{"formula": "Mg₅YAg₆", "sg": "P2/m, monoclinic", "xc": "r²SCAN", "average DOS within approximately ±0.4 eV of the Fermi level [states/eV per atom]": 0.326}
{"formula": "(100) Hf₆C₃N₂O surface", "sg": "C2/m, monoclinic", "case": "13.7 Å thick film", "xc": "MS-B86bl", "remark": "doubtful: it includes the strain energy of another functional's geometry", "γ_surf [J/m^2]": 1.89}
{"formula": "ε-InSe", "case": "indium-site rhodium (site 2 of 2), sublattice concentration 1/16", "xc": "r2SCAN+D3(BJ)", "lattice parameter a [Å]": 4.022, "c [Å]": 16.58, "average bond length at the dopant site (4 nearest neighbors) [Å]": 2.442, "volume change per atom [%]": -1.784}
{"formula": "K2CdGeSe4", "sg": "I-4", "xc": "HSE", "calculated band gap [eV]": 2.53}
{"formula": "ZrPtGa", "sg": "P-62m, hexagonal", "xc": "GGA-PBEsol", "V/N [Å3/atom]": 17.2}
{"formula": "Nb₄Mo₅", "sg": "I4/mmm, tetragonal", "xc": "GGA-PBEsol", "V/N [Å3/atom]": 16.2}
{"formula": "Y₅Au₂Sb", "sg": "I4/mcm, tetragonal", "case": "neutral antimony vacancy, relative to the pure elements, supercell of 32 atoms", "xc": "r²SCAN", "ΔE_f [eV]": 4.10}
{"formula": "MgAg2TiSe4", "sg": "I-4", "xc": "r²SCAN", "remark": "doubtful", "effective mass of electrons [m0]": 1.09}